r2SCAN+rVV10 run on NH2- and NH-covered beta-phase Si3N4(0001) (6.0 and 6.0 per nm², respectively), C atom (in a molecule with no bond to the surface; bonded to 2 H, O and C; one of 4 alike) of intact adsorbed Si(OEt)4, at a coverage of 0.67/nm² finished: shortest bond length C-H = 1.09 Å, longest bond length C-H = 1.10 Å, bond length C-O = 1.44 Å, bond length C-C = 1.51 Å, height above the adsorbate-free surface's top heavy atom = 2.7 Å
ωB97X-D3(BJ) run on Ti(CH3)Cl3·(CH3)2NNH2 adduct preceding gas-phase protolysis to Ti(CH3N(CH3)NH)(CH3)Cl2 and HCl, singlet state finished: Ti-Cl distance (bond that the reaction breaks) = 2.30 Å, Ti-Cl Mayer bond order (bond that the reaction breaks) = 0.91, H-N distance (bond that the reaction breaks) = 1.01 Å, H-N Mayer bond order (bond that the reaction breaks) = 0.94, Ti-N distance (bond that the reaction forms) = 2.20 Å, Ti-N Mayer bond order (bond that the reaction forms) = 0.73
r2SCAN ΔSCF run on a-In–Ga–Zn–O with cation ratio In:Ga:Zn = 10:1:1, random atom, defects: none (remark: not checked against measurements; a learned potential made the glass) finished: core-level O 1s binding-energy shift (relative to its element's mean in the defect-free film, mean over 56 sites) = 0.03 eV, core-level O 1s binding-energy shift (relative to its element's mean in the defect-free film, lowest of 56 sites) = -0.81 eV, core-level O 1s binding-energy shift (relative to its element's mean in the defect-free film, highest of 56 sites) = 1.23 eV, scatter (1σ) of the core-level O 1s binding-energy shift (over 56 sites) = 0.37 eV, core-level O 1s binding-energy shift (relative to its element's mean in the defect-free film, mean over the 5 sites where it's bonded to 2 In and 1 Ga) = 0.22 eV, core-level O 1s binding-energy shift (relative to its element's mean in the defect-free film, mean over the 3 sites where it's bonded to 2 In and 1 Zn) = -0.25 eV
LAK on r2SCAN geometries run on a-InGaO (In:Ga = 2:1), O atom (bonded to 2 In and 1 Ga; 3.18 Å from the defect) at interstitial H (charge -1; as H on metal; nearest metals In at 1.8 Å, In at 2.3 Å, Ga at 2.5 Å, In at 3.2 Å and Ga at 3.5 Å) (remark: such values missed their lab check; a learned potential made the glass; usually not the lowest form at this charge) finished: quadrupole coupling C_Q of ¹⁷O = 4.16 MHz
r2SCAN with half a core hole run on a-GaZnO (Ga:Zn = 2:1), O atom (neighbours Ga at 1.92 Å (which has 4 O), Zn at 1.94 Å (4 O), Zn at 2.00 Å (4 O), Zn at 2.16 Å (4 O)), non-defective cell, melt-quench realization 4, spectrum broadened by 1 eV, photon energies calibrated using the experimental ZnO peak (remark: such values missed their lab check; a learned potential made the glass) finished: onset of the O K-edge absorption (where the cross-section reaches 0.25 Mb) = 532.29 eV, centroid of the O K-edge absorption (over 528 to 548 eV) = 539.13 eV, peak energy of the O K-edge absorption (1st of 4 peaks) = 534.9 eV, peak energy of the O K-edge absorption (2nd of 4 peaks) = 539.0 eV, peak energy of the O K-edge absorption (3rd of 4 peaks) = 541.5 eV, peak energy of the O K-edge absorption (4th of 4 peaks) = 544.7 eV
HSE06 at r2SCAN's lattice run on baddeleyite (zirconium oxide), La–C defect pair (La_Zr–C_O), charge -1, at a 4-fold site of O, C1 symmetry, local vibrational mode: the only one, an asymmetric Zr-C-Zr stretch (remark: its lab check passed, but had no case like this) finished: harmonic wavenumber = 872 cm-1
r2SCAN+rVV10 run on alpha-cristobalite SiO2 (101) surface carrying 4.9 × 10¹⁴ single silanols/cm², band of the O-H stretch of hydrogen-bonded OH2 bonded to Mg (one mode per cell) at the reacting site before the step Mg-O-H* + HfCl4 → Mg-O-HfCl3* + HCl (earlier: MgCp2 binds at O-H and loses Cp as CpH, then H2O replaces the grafted group's Cp with OH, releasing CpH), cell area 1.6 nm² (remark: other bonds also changed, which the equation doesn't show) finished: mean length of the stretching bonds = 0.991 Å, Cartesian force constant between the bond's two atoms (along the bond) = 36.8 eV/Å², hydrogen-bond length from H to O = 1.69 Å
r2SCAN+rVV10 run on a-HfO2 with OH coverage of 6.7 nm⁻², N atom (in C12H33HfN4; bonded to 2 C and Hf; one of 3 alike) of reacted Hf(NEtMe)4 (turned into C12H33HfN4 (with H from the slab, on O)), at a coverage of 0.42/nm² (remark: one small patch, and a learned potential made the glass; other products may be lower) finished: shortest bond length N-C = 1.44 Å, longest bond length N-C = 1.46 Å, bond length N-Hf = 2.08 Å, height above the adsorbate-free surface's top heavy atom = 2.0 Å
r2SCAN with a full core hole run on a-In–Ga–Zn–O with cation ratio In:Ga:Zn = 1:1:2, O atom (neighbours Ga at 1.89 Å (which has 5 O), Zn at 2.05 Å (4 O), Zn at 2.15 Å (4 O), In at 2.16 Å (5 O)), non-defective cell, melt-quench realization 5, spectrum broadened by 1 eV, photon energies calibrated using the experimental ZnO peak (remark: such values missed their lab check; a learned potential made the glass) finished: onset of the O K-edge absorption (where the cross-section reaches 0.25 Mb) = 532.32 eV, centroid of the O K-edge absorption (over 528 to 548 eV) = 538.20 eV, peak energy of the O K-edge absorption (1st of 2 peaks) = 534.0 eV, peak energy of the O K-edge absorption (2nd of 2 peaks) = 539.3 eV
HSE06 on r2SCAN geometries run on amorphous Ga-Zn oxide (Ga:Zn = 1:5), Ga atom (bonded to 4 O; 3.58 Å from the defect) at interstitial H (charge -1; as a hydroxyl; nearest metals Ga at 2.2 Å, Ga at 2.5 Å, Zn at 2.6 Å, Zn at 2.6 Å and Zn at 2.9 Å) (remark: such values missed their lab check; a learned potential made the glass; it may ionize in a larger cell; metals trap two of the electrons, and in HSE06 such forms are almost never as stable as charge +1) finished: quadrupole coupling C_Q of ⁷¹Ga = -17.0 MHz
r2SCAN + T-matrix and Boltzmann transport run on α-Ga2O3 (space group R-3c), Cu on Ga's site, neutral, 2 unpaired electrons, 1e20 defects/cm³, averaged over directions (remark: this method missed its lab check; leaves out scattering by the defect's spin or reorientation) finished: lattice thermal conductivity at 200 K = 27.6 W/(m K), lattice thermal conductivity at 400 K = 11.6 W/(m K), lattice thermal conductivity at 600 K = 7.48 W/(m K)
RPBE//rev-vdW-DF2 run on HCl adsorbed on Ru(0001) precovered with 9.8 O per nm², 1.02 nm² cell (remark: the same calculation in rev-vdW-DF2 missed its lab check on clean surfaces) finished: adsorption energy (negative if bound) = 0.02 eV
r²SCAN run on interfacial diffusion of Zr along the Ti-terminated Ir(111)–TiN(111) coincidence boundary, periodic interface cell with 16:13 surface cells, 13.9° between the lattices, TiN strain 0.8% × 0.8% (remark: this method missed its lab check; an idealized interface; metastable, as the host can rebuild around the defect) finished: activation energy including any defect formation (along [-101]) = 3.57 eV, activation energy including any defect formation (along [1-21]) = 3.57 eV, activation energy in the easiest direction minus the bulk's = -0.52 eV, activation energy in the easiest direction minus the bulk's, plus the segregation energy = -0.51 eV
binary-encounter-Bethe (BEB) theory on G0W0 levels//ωB97X-D3(BJ) run on gaseous SiH2(NH2), name: amidodihydridosilicon (remark: not checked against measurements) finished: electron-impact ionization rate coefficient (Maxwellian electrons, kT = 2 eV) = 4.2e-16 m³/s, electron-impact ionization rate coefficient (Maxwellian electrons, kT = 3 eV) = 2.5e-15 m³/s, electron-impact ionization rate coefficient (Maxwellian electrons, kT = 5 eV) = 1.3e-14 m³/s, electron-impact ionization rate coefficient (Maxwellian electrons, kT = 10 eV) = 5.9e-14 m³/s
HSE run on H interstitial near the o-Hf0.5Zr0.5O2(100)/a-Al2O3 interface, 3.5 Å inside a-Al2O3 from interface 1, coordinated by 1 O (q = +1) or 2 Al (q = -1) (remark: one site in one model; its depth differs with its charge; this method missed its lab check; includes rebonding) finished: mass-weighted displacement ΔQ between the charge states (+1/-1) = 9.9 amu^½ Å
HSE06 on r2SCAN geometries run on amorphous Ga-Zn oxide (Ga:Zn = 5:1), Zn atom (bonded to 3 O; 3.00 Å from the defect) at interstitial H (charge +1; as a hydroxyl; nearest metals Ga at 2.4 Å, Ga at 2.4 Å, Ga at 2.4 Å, Ga at 2.5 Å and Ga at 2.9 Å) (remark: such values missed their lab check; a learned potential made the glass) finished: quadrupole coupling C_Q of ⁶⁷Zn = 45.2 MHz
LAK with a full core hole on r2SCAN geometries run on amorphous In-Ga-Zn oxide (In:Ga:Zn = 2:3:1), O atom (neighbours Ga at 1.84 Å (which has 4 O), Ga at 1.84 Å (5 O), In at 2.21 Å (6 O)), defect-free, quenched sample 2, 1 eV broadening, energy scale calibrated to ZnO's measured peak (remark: not checked against measurements; a learned potential made the glass) finished: peak cross-section of the O K-edge absorption (1st of 3 peaks) = 1.20 Mb, peak cross-section of the O K-edge absorption (2nd of 3 peaks) = 0.80 Mb, peak cross-section of the O K-edge absorption (3rd of 3 peaks) = 0.78 Mb
PBEsol on r2SCAN geometries run on MoC (molybdenum monocarbide) (space group P-6m2, No. 187), vacancy-assisted Mn migration, on the Mo sublattice, in a pair with one Mo vacancy (remark: not checked against measurements) finished: solute-vacancy binding energy (positive if they attract) = 0.11 eV
HSE06 on r2SCAN geometries run on SiC (space group F-43m), S on C's site at the Si core of the Lomer edge dislocation, Burgers vector 1/2⟨110⟩, line along ⟨110⟩, glide plane (001), core structure: 5/7 ring, one defect per 12.3 Å of line (remark: the same calculation in r2SCAN missed its lab check in Si; may be much too strong, as the cell's other dislocations add to the shear; the crystal between the cell's cores is strongly sheared) finished: binding energy to the dislocation (positive if they attract, charge +2) = 2.81 eV
optB88-vdW//rev-vdW-DF2 run on Al(CH3CH(CH2)CH3)(Me-amd) adsorbed on Al/Cu-terminated η2-CuAl(001) (axes b < c < a), Me-amd: N,N'-dimethylacetamidinate (remark: the same calculation in rev-vdW-DF2 missed its lab check) finished: formation energy (against Al(s), CH4(g), NH3(g) and H2(g)) = 3.27 eV
rev-vdW-DF2 run on reaction Pt(MeCp)(CH2)(CH3)2* → Pt(MeCp)(CH3)2* + CH2* on Si-terminated PtSi(011) (axes b < a < c) (remark: this method missed its lab check) finished: activation barrier from the adsorbed reactant = 0.61 eV
r²SCAN run on TaN (tantalum(III) nitride) (space group P-62m, No. 189), interstitial Pd atom (Pd_i) (remark: not checked against measurements; may not be converged with the cell's size; it pushes an atom of N off its site) finished: solution energy (against bulk Pd) = 7.85 eV
CCSD(T)//ωB97X-D3(BJ) run on protolysis reaction Al(CH3)2Cl(g) + CH3C(O)OH(g) → Al(CH3C(O)O)(CH3)2(g) + HCl(g) (remark: the same calculation in ωB97M-V missed its lab check on activation energies) finished: activation enthalpy at 298 K (from separated reactants, singlet path) = -20.9 kJ/mol
r2SCAN+rVV10 run on glassy SiO_x at x = 1.75 (Si40O70 structural model), reaction Si-O + HCl → Si-Cl + H-O of one molecule with one Si-O bond, at one 1.65 Å bond picked for a low transition state, with the attacked Si bonded to 3 O and 1 Si, and the leaving O to 2 Si at an angle of 135° to the bond, before the molecule comes (remark: the glass is a bond-switching model) finished: Bader charge of the attacked Si = 2.45 e, Bader charge of the leaving O = -1.64 e
B2GP-PLYP-D3(BJ)//ωB97X-D3(BJ) run on gas-phase ion-pair formation e⁻ + Me2S → SMe⁺ (rearranged) + CH3⁻ + e⁻, parent molecule: dimethyl sulfide (remark: not checked against measurements) finished: thermochemical threshold energy at 0 K = 10.94 eV
GGA-PBEsol run on CsCl-prototype RuAl as a perfect lattice, strained along the (111) normal at 0 K, transverse cell clamped, shear-free, in the smallest cell so no slip can occur (remark: not checked against measurements) finished: ideal tensile strength (the highest normal stress) = 32.9 GPa
r²SCAN run on V-doped Ge (Fd-3m, 3.12 at.% substitutional V, 1.4×10²¹ cm⁻³), periodic array of neutral dopants, at the undoped r2SCAN lattice, conduction band edge taken at L (remark: not checked against measurements) finished: change from spin-orbit coupling in the Fermi level's depth in the band (undoped host with as many holes in rigid bands) = 0.092 eV
RPBE run on diffusion of the Si self-interstitial along the (103)[010] symmetric tilt grain boundary in C11b MoSi2 (remark: not checked against measurements) finished: segregation energy from the same defect in bulk MoSi2 (negative if bound) = -0.28 eV
GGA-PBEsol run on Sb_3 on ML 1T-SnS2, most favorable adsorption geometry found, cluster unreacted with the surface (remark: the same calculation in r2SCAN+rVV10 missed its lab check) finished: binding energy per atom against isolated adatoms (positive if bound) = 0.92 eV, energy to detach one atom as an isolated adatom = 1.74 eV, binding energy per atom against free atoms (positive if bound) = 2.47 eV
RPBE-D3(0) on r2SCAN+rVV10 geometries run on one H2O molecule on free-standing graphene with a trivacancy, in its physisorption well (remark: the molecule can also react with the sheet) finished: net spin moment = 1 μB
transition-state theory on RPBE with r2SCAN+rVV10's prefactor run on one Ti adatom at the A step of Cu(111), the step with a square microfacet (remark: the same calculation in r2SCAN+rVV10 missed its lab check on barriers; the adatom is metastable, as it's lower once it enters or rearranges the surface) finished: rate per path of hopping along the step's foot (25 °C) = 6.6e+08 s⁻¹, rate per path of hopping along the step's foot (100 °C) = 3.1e+09 s⁻¹, rate per path of hopping along the step's foot (250 °C) = 1.8e+10 s⁻¹, rate per path of hopping along the step's foot (400 °C) = 4.7e+10 s⁻¹
optB88-vdW//rev-vdW-DF2 run on CH2N adsorbate on D0₂₃-type ZrAl3(110), Al termination (remark: the same calculation in rev-vdW-DF2 missed its lab check) finished: formation energy (against CH4(g), NH3(g) and H2(g)) = 0.30 eV